Task: estimate the r2SCAN result for monoclinic NaLiCdO2 in C2/m, no. 12 ((001)-plane biaxial strain: +2.25%).
Answer: energy relative to the unstrained cell 5.027 meV/atom and mean in-plane stress, positive in tension 2.711 GPa

Q: What does PBEsol+D3 give for tetragonal GaB2N2P in I-4m2, no. 119 (under biaxial strain of +2.4% in the (001) plane, other dimensions fixed)?
A: The energy relative to the unstrained cell is 15.42 meV/atom and the mean in-plane stress, positive in tension is 10.84 GPa.

Task: estimate the TPSS result for Al2NP in Pmn21 (+3% biaxial strain in the (001) plane, other dimensions held).
Answer: energy relative to the unstrained cell 24.95 meV/atom and mean in-plane stress, positive in tension 8.510 GPa

Q: What does PBEsol give for Y2CN2O2 in P-3m1 (+3% biaxial strain in the (0001) plane, other dimensions held)?
A: The energy relative to the unstrained cell is 19.38 meV/atom and the mean in-plane stress, positive in tension is 7.293 GPa.

Q: What does r2SCAN give for cubic ordered Ba0.25Sr0.75O in Pm-3m, no. 221 (under biaxial strain of +2% in the (001) plane, other dimensions fixed)?
A: The energy relative to the unstrained cell is 9.059 meV/atom and the mean in-plane stress, positive in tension is 3.731 GPa.

Task: estimate the r2SCAN+D3(BJ)-ATM result for hexagonal YFI2 in P63/mmc, no. 194 ((11-20)-plane biaxial strain: -1.5%).
Answer: energy relative to the unstrained cell 2.187 meV/atom and mean in-plane stress, positive in tension -0.858 GPa

Q: What does PET-OMat-S (machine-learned potential) give for tetragonal Zr3GeO8 in I-42m, no. 121 ([001]–[110] shear strain: +2.25%)?
A: The energy relative to the unstrained cell is 0.502 meV/atom and the shear stress is 0.620 GPa.

Q: What does SG4 give for triclinic Cu4Zn2Si2Se5S3 in P1, no. 1 ([001]–[100] shear strain: +2.25%)?
A: The energy relative to the unstrained cell is 0.799 meV/atom and the shear stress is 0.586 GPa.

Q: What does r2SCAN give for Al2Tl2SSe3 in P3m1 (-2% biaxial strain in the (0001) plane)?
A: The energy relative to the unstrained cell is 7.457 meV/atom and the mean in-plane stress, positive in tension is -2.681 GPa.

Task: estimate the r2SCAN+rVV10 result for β-lead(IV) oxide in P42/mnm, no. 136 (+1.5% uniaxial strain parallel to [100]) (remark: doubtful: the cells may differ in a second way, such as a distortion that only some of them made, so their differences needn't come from the stated change).
Answer: energy relative to the unstrained cell -0.103 meV/atom and uniaxial stress, positive in tension 0.637 GPa

Q: What does LDA give for trigonal MgHg5Se4Te2 in P3m1, no. 156 ((0001)-plane biaxial strain: -1%)?
A: The energy relative to the unstrained cell is 1.623 meV/atom and the mean in-plane stress, positive in tension is -0.843 GPa.

Q: What does r2SCAN give for trigonal Sr2CaO3 in P-3m1, no. 164 ((0001)-plane biaxial strain: +1%)?
A: The energy relative to the unstrained cell is 1.780 meV/atom and the mean in-plane stress, positive in tension is 1.949 GPa.

Task: estimate the MACE-MPA-0 (machine-learned potential) result for tetragonal beryllia in P42/mnm, no. 136 ((110)-plane biaxial strain: +3%).
Answer: energy relative to the unstrained cell 16.92 meV/atom and mean in-plane stress, positive in tension 11.96 GPa

Task: estimate the r2SCAN result for tetragonal RuAl2 in I4/mmm, no. 139 (+0.75% uniaxial strain parallel to [001]).
Answer: energy relative to the unstrained cell 0.539 meV/atom and uniaxial stress, positive in tension 1.657 GPa

Task: estimate the PBEsol result for rhombohedral ordered Mg0.5Hg0.5O in R-3m, no. 166 (+2.4% uniaxial strain parallel to [0001]).
Answer: energy relative to the unstrained cell 8.857 meV/atom and uniaxial stress, positive in tension 8.960 GPa

Task: estimate the r2SCAN+D3(BJ) result for tetragonal MgAl2Se4 in I-42m, no. 121 ((001)-plane biaxial strain: +1.5%).
Answer: energy relative to the unstrained cell 2.921 meV/atom and mean in-plane stress, positive in tension 1.234 GPa

Task: estimate the PBEsol result for trigonal Lu2O2Te in P-3m1, no. 164 ((10-10)-plane biaxial strain: -0.5%).
Answer: energy relative to the unstrained cell 0.588 meV/atom and mean in-plane stress, positive in tension -1.089 GPa

Task: estimate the r2SCAN result for cubic sodium antimonide ((001)-plane biaxial strain: +1.5%).
Answer: energy relative to the unstrained cell 0.238 meV/atom and mean in-plane stress, positive in tension 0.224 GPa

Q: What does SevenNet-0 (machine-learned potential) give for orthorhombic ordered In0.5Al0.5N in Pmc21, no. 26 ((010)-plane biaxial strain: -1.6%)?
A: The energy relative to the unstrained cell is 6.185 meV/atom and the mean in-plane stress, positive in tension is -4.762 GPa.

Q: What does SCAN+rVV10 give for orthorhombic Fr2CuAgTiS4 in C222, no. 21 (-1% uniaxial strain parallel to [010])?
A: The energy relative to the unstrained cell is 0.357 meV/atom and the uniaxial stress, positive in tension is -0.398 GPa.

Q: What does MACE-MPA-0 (machine-learned potential) give for tetragonal Au2Cu2SnSb in I4mm, no. 107 ((001)-plane biaxial strain: -2%)?
A: The energy relative to the unstrained cell is 3.896 meV/atom and the mean in-plane stress, positive in tension is -1.680 GPa.

Q: What does r2SCAN give for trigonal CsRb2At3 in P-3m1, no. 164 ((0001)-plane biaxial strain: +0.5%)?
A: The energy relative to the unstrained cell is 0.089 meV/atom and the mean in-plane stress, positive in tension is 0.051 GPa.

Q: What does PBEsol give for monoclinic GaAlB2N4 in Cm, no. 8 (under biaxial strain of -2.4% in the (100) plane, other dimensions fixed)?
A: The energy relative to the unstrained cell is 21.34 meV/atom and the mean in-plane stress, positive in tension is -17.49 GPa.

Q: What does optPBE-vdW give for monoclinic Zr3S3SeTe2 in Cm, no. 8 (under biaxial strain of +3% in the (001) plane, other dimensions fixed)?
A: The energy relative to the unstrained cell is 19.30 meV/atom and the mean in-plane stress, positive in tension is 3.651 GPa.